Computed values

* triclinic La4Co3MnO12 (P-1): r2SCAN+U μ_Mn 2.76 μB
* orthorhombic Ba2AgTe (Cmcm): r2SCAN+rVV10 L* value 52, a* value 16, CIELAB b* -4, C*ab 16